According to harmonic transition-state theory on optB88-vdW//rev-vdW-DF2, the reaction Ru(cymene)(chd)* → Ru(chd)* + cymene* on Ru(10-15) precovered with 5.9 O per nm² (1.69 nm² cell, chd: 1,3-cyclohexadiene, cymene: p-cymene) (remark: the same calculation in rev-vdW-DF2 missed its lab check on clean surfaces' barriers; the barrier may be far too high, as the path may not begin at the reactant's lowest pose; the layer rearranges into a higher form than its reference, and a lower one may exist; the search may have missed a lower arrangement of the layer; the path may rise further; only an estimate, as no saddle converged; may be too fast, as any rise to the separated fragments isn't counted) has a log10 of the reaction probability per collision from the gas (300 °C, if the layer doesn't block it) of 0.0.